First-principles data

Within r2SCAN+U, PuPbLi2Br8 in P-1 is found to have a site-projected magnetic moment of Pu of 4.06 Bohr magnetons.

Within DFT-r2SCAN, EuRu4P12 in Im-3 is found to have a site-projected magnetic moment of Eu of 6.65 Bohr magnetons.

Co9HfLa2 in R-3m was studied in DFT-r2SCAN, where its site-projected magnetic moment of La equals -0.27 Bohr magnetons and its site-projected magnetic moment of Hf equals -0.40 Bohr magnetons.

FeCoRb2Se4 in Fddd was studied in r2SCAN+rVV10, where its site-projected magnetic moment of Co equals -2.16 Bohr magnetons and its site-projected magnetic moment of Fe equals 3.25 Bohr magnetons.

Within r2SCAN+rVV10, PuCs2Cl4F2 in C2/m is found to have a site-projected magnetic moment of Pu of 3.46 Bohr magnetons.

Na2NiInO4 in P2/m was studied in r2SCAN+U, where its site-projected magnetic moment of Ni equals 1.12 Bohr magnetons.

Within DFT-r2SCAN, HfVIrAl in F-43m is found to have a site-projected magnetic moment of Hf of 0.10 Bohr magnetons, a site-projected magnetic moment of V of 2.42 Bohr magnetons and a site-projected magnetic moment of Ir of 0.04 Bohr magnetons.

Fe5Al2 in R-3m was studied in DFT-r2SCAN, where its site-projected magnetic moment of Al equals -0.10 Bohr magnetons.

Within r2SCAN+rVV10, Cs4Np3VS8 in R-3m is found to have a site-projected magnetic moment of Np of 3.45 Bohr magnetons and a site-projected magnetic moment of V of 2.47 Bohr magnetons.

ReCs2ClF6 in C2/m was studied in DFT-r2SCAN, where its site-projected magnetic moment of Re equals 0.90 Bohr magnetons.

TiNb2In2 in R-3m was studied in DFT-r2SCAN, where its site-projected magnetic moment of Ti equals 0.37 Bohr magnetons and its site-projected magnetic moment of Nb equals 0.04 Bohr magnetons.

Within DFT-r2SCAN, PdY3 in Pnma is found to have a site-projected magnetic moment of Pd of 0.03 Bohr magnetons.

Al2IrCr in Fm-3m was studied in DFT-r2SCAN, where its site-projected magnetic moment of Cr equals 3.08 Bohr magnetons.

AuIrZr2 in P4/mmm was studied in DFT-r2SCAN, where its site-projected magnetic moment of Zr equals 0.13 Bohr magnetons and its site-projected magnetic moment of Ir equals 0.06 Bohr magnetons.

GaPd2Ba5 in I4/mcm was studied in DFT-r2SCAN, where its site-projected magnetic moment of Ga equals -0.03 Bohr magnetons.

Ga2CuNi9 in P4/mmm was studied in DFT-r2SCAN, where its site-projected magnetic moment of Cu equals 0.08 Bohr magnetons.

Pt2Pd8V in C2/m was studied in DFT-r2SCAN, where its site-projected magnetic moment of V equals 1.25 Bohr magnetons and its site-projected magnetic moment of Pt equals -0.16 Bohr magnetons.

TiRhSr2O6 in C2/m was studied in DFT-r2SCAN, where its site-projected magnetic moment of Rh equals 0.48 Bohr magnetons and its site-projected magnetic moment of Ti equals -0.04 Bohr magnetons.

Within r2SCAN+U, Mn4Cu3YbO12 in Im-3 is found to have a site-projected magnetic moment of Yb of -0.77 Bohr magnetons and a site-projected magnetic moment of Mn of 2.85 Bohr magnetons.

VCr3AlSe8 in R3m was studied in DFT-r2SCAN, where its site-projected magnetic moment of Cr equals 2.86 Bohr magnetons and its site-projected magnetic moment of V equals 1.60 Bohr magnetons.

Within r2SCAN+rVV10, PaCe2K3Te6 in C2/m is found to have a site-projected magnetic moment of Ce of 1.15 Bohr magnetons and a site-projected magnetic moment of Pa of 1.46 Bohr magnetons.

Within DFT-r2SCAN, CrMn2Pt in I4/mmm is found to have a site-projected magnetic moment of Cr of -3.35 Bohr magnetons, a site-projected magnetic moment of Mn of 3.88 Bohr magnetons and a site-projected magnetic moment of Pt of 0.26 Bohr magnetons.

Within DFT-r2SCAN, LuBa2O4 in I4/mmm is found to have a site-projected magnetic moment of Lu of 0.13 Bohr magnetons.

CrTl3Rb3Cl8 in C2/m was studied in r2SCAN+U+rVV10, where its site-projected magnetic moment of Cr equals 3.50 Bohr magnetons.